Calculated properties

With HISS+SOC, we obtain for K2PdS2(010) in Cmc21 (17.2-Å-thick slab) an E_vac − E_CBM of 2.28 eV.